First-principles data

When an O atom (bonded to 1 In and 2 Ga; 3.73 Å from the defect) at interstitial H (charge +1; as a hydroxyl; nearest metals Zn at 2.4 Å, Zn at 2.5 Å, In at 2.6 Å, In at 2.8 Å and Ga at 3.3 Å) in a-InGaZnO₄ (cooling rate 3 K/ps) is calculated with r2SCAN meta-GGA (remark: such values missed their lab check; a learned potential made the glass), the nuclear quadrupole coupling constant C_Q of ¹⁷O is 6.05 MHz and the EFG asymmetry parameter η is 0.08.
When the aqueous cleavage of the Si-O bond of Si(OH)F2-OH by OH⁻ (3 additional explicit water molecules, 1 M etchant, associative mechanism) is calculated with DLPNO-CCSD(T)/CBS//B3LYP-D4 plus ωB97M-V/SMD solvation (remark: this method missed its lab check), the ΔG(separated reactants → reactant complex) at 25 °C is -35.0 kJ/mol, the Gibbs free energy of the first transition state (Si-O bond formation and H transfer) relative to the separated reactants at 25 °C is 24.5 kJ/mol, the free energy of the adduct intermediate relative to the isolated reactants at 25 °C is -54.6 kJ/mol, the Gibbs free energy of TS2 (Si–O bond cleavage with 2 H transfers) relative to the separated reactants at 25 °C is 23.4 kJ/mol and the relative free energy of the product complex (PC) at 25 °C, with the sum of the isolated reactants set to zero is -54.5 kJ/mol.